With DFT-r2SCAN, we obtain for an O atom (bonded to 2 In, 1 Ga and 1 Zn; 3.75 Å from the defect) at interstitial H (charge -1; as a hydroxyl; nearest metals Zn at 2.3 Å, Zn at 2.5 Å, In at 2.8 Å, In at 2.8 Å and Zn at 2.9 Å) in a-InGaZnO (In:Ga:Zn = 3:1:2) (remark: not checked against measurements; a learned potential made the glass; it may ionize in a larger cell; metals trap two of the electrons, and in HSE06 such forms are almost never as stable as charge +1; without the cell's charged background, about 0.2 eV higher per unit of positive charge; with the core hole its sign may differ) an O 1s BE shift (initial state only) vs. mean O BE of the defect-free film of 0.09 eV and an initial-state chemical shift of the O 1s XPS binding energy from the same atom's defect-free value of 0.12 eV.

With DFT-r2SCAN, we obtain for an O atom (bonded to 2 In and 2 Zn; 2.83 Å from the defect) at an O vacancy holding one H (charge -1; as H on metal; the missing O was bonded to 3 In and 1 Zn; nearest metals Zn at 1.8 Å, In at 1.8 Å, In at 2.2 Å, Zn at 2.9 Å and In at 3.2 Å) in amorphous In-Zn oxide (In:Zn = 2:1) (remark: not checked against measurements; a learned potential made the glass; it may ionize in a larger cell; metals trap two of the electrons, and in HSE06 such forms are almost never as stable as charge +1; without the cell's charged background, about 0.2 eV higher per unit of positive charge; with the core hole its sign may differ) an O 1s BE shift (initial state only) vs. mean O BE of the defect-free film of 0.51 eV and an initial-state chemical shift of the O 1s XPS binding energy from the same atom's defect-free value of 0.18 eV.

With DFT-r2SCAN, we obtain for an O atom (bonded to 3 Ga; to 2 Ga without the defect; 2.83 Å from the defect) at an O vacancy holding one H (charge -1; as H on metal; the missing O was bonded to 4 Ga; nearest metals Ga at 1.9 Å, Ga at 2.1 Å, Ga at 2.2 Å, Ga at 2.3 Å and Ga at 3.2 Å) in amorphous Ga2O3 (remark: not checked against measurements; a learned potential made the glass; metals trap two of the electrons, and in HSE06 such forms are almost never as stable as charge +1; without the cell's charged background, about 0.2 eV higher per unit of positive charge; with the core hole its sign may differ) an O 1s BE shift (initial state only) vs. mean O BE of the defect-free film of 0.07 eV and an initial-state chemical shift of the O 1s XPS binding energy from the same atom's defect-free value of 0.54 eV.

With DFT-r2SCAN, we obtain for an O atom (bonded to 2 In and 2 Zn; 3.12 Å from the defect) at interstitial H (charge -1; as H on metal; nearest metals In at 1.9 Å, In at 2.1 Å, In at 2.8 Å, In at 2.8 Å and Zn at 2.9 Å) in a-InGaZnO4 (low density, 4.75 g/cc) (remark: not checked against measurements; a learned potential made the glass; the structure isn't a minimum in HSE06; usually not the lowest form at this charge; without the cell's charged background, about 0.2 eV higher per unit of positive charge; with the core hole its sign may differ) an O 1s BE shift (initial state only) vs. mean O BE of the defect-free film of -0.29 eV and an initial-state chemical shift of the O 1s XPS binding energy from the same atom's defect-free value of -0.19 eV.

Calculations on an O atom (bonded to 1 In and 3 Zn; 3.98 Å from the defect) at interstitial H (charge -1; as a hydroxyl; nearest metals Zn at 2.4 Å, Zn at 2.5 Å, Ga at 2.8 Å, Ga at 2.9 Å and Zn at 2.9 Å) in a-InGaZnO (In:Ga:Zn = 1:3:6) with DFT-r2SCAN (remark: not checked against measurements; a learned potential made the glass; it may ionize in a larger cell; metals trap two of the electrons, and in HSE06 such forms are almost never as stable as charge +1; without the cell's charged background, about 0.2 eV higher per unit of positive charge; with the core hole its sign may differ) yield an O 1s BE shift (initial state only) vs. mean O BE of the defect-free film of 0.20 eV and an initial-state chemical shift of the O 1s XPS binding energy from the same atom's defect-free value of -0.04 eV.

With DFT-r2SCAN, we obtain for an O atom (bonded to 1 In, 1 Ga and 2 Zn; 2.64 Å from the defect) at an O vacancy (charge 0; the missing O was bonded to 1 In, 2 Ga and 1 Zn; nearest metals In at 1.4 Å, Ga at 1.8 Å, Zn at 2.5 Å, Ga at 2.5 Å and Ga at 3.5 Å) in amorphous In-Ga-Zn oxide (In:Ga:Zn = 1:2:1) (remark: not checked against measurements; a learned potential made the glass; with the core hole its sign may differ) an O 1s BE shift (initial state only) vs. mean O BE of the defect-free film of 0.44 eV and an initial-state chemical shift of the O 1s XPS binding energy from the same atom's defect-free value of 0.33 eV.

With DFT-r2SCAN, we obtain for an O atom (bonded to 2 Ga and 1 Zn; 3.18 Å from the defect) at an O vacancy holding one H (charge +1; as H on metal; the missing O was bonded to 2 In and 1 Ga; nearest metals In at 2.1 Å, In at 2.1 Å, Ga at 2.8 Å, Zn at 3.7 Å and Ga at 3.9 Å) in amorphous In-Ga-Zn oxide (In:Ga:Zn = 2:1:1) (remark: not checked against measurements; a learned potential made the glass; includes a lasting rearrangement of the glass; without the cell's charged background, about 0.2 eV higher per unit of positive charge; with the core hole its sign may differ) an O 1s BE shift (initial state only) vs. mean O BE of the defect-free film of 0.28 eV and an initial-state chemical shift of the O 1s XPS binding energy from the same atom's defect-free value of -0.07 eV.

Calculations on an O atom (bonded to 2 In and 1 Ga; 3.61 Å from the defect) at an O vacancy holding one H (charge +1; as H on metal; the missing O was bonded to 1 In and 2 Ga; nearest metals Ga at 2.1 Å, Ga at 2.5 Å, In at 3.1 Å, Ga at 3.2 Å and Ga at 3.6 Å) in a-InGaO (In:Ga = 2:1) with DFT-r2SCAN (remark: not checked against measurements; a learned potential made the glass; without the cell's charged background, about 0.2 eV higher per unit of positive charge; with the core hole its sign may differ) yield an O 1s BE shift (initial state only) vs. mean O BE of the defect-free film of -0.23 eV and an initial-state chemical shift of the O 1s XPS binding energy from the same atom's defect-free value of -0.09 eV.